Calculations on Zn₂Mn₆BN (Fm3̄m) with r²SCAN yield a bulk modulus of 102 GPa.

Calculations on AlMgSbSe (R3m) with r2SCAN+rVV10 yield a bulk modulus of 52 GPa.

With r²SCAN, we obtain for MoMn7Sb4 (P4mm) a bulk modulus of 69 GPa.

Calculations on spinel MoNa₂O₄ with r2SCAN+rVV10 yield a bulk modulus of 64 GPa.